Calculated properties

With HSE06 hybrid DFT, we obtain for non-crystalline Al0.6Mg0.34Ti0.06O1.36 (remark: a learned potential made the glass) a calculated gap with tail states of 4.79 eV. Calculations on non-crystalline Te-Ge-Se (30 at.% Ge and 30 at.% Se, balance Te) with r²SCAN+rVV10 (remark: a learned potential made the glass) yield a density of 4.883 g/cm³, a Young's modulus of 17.5 GPa, a mean coordination of 2.62, a mean bond length of 2.538 Å and a formation energy of -0.0503 eV/atom.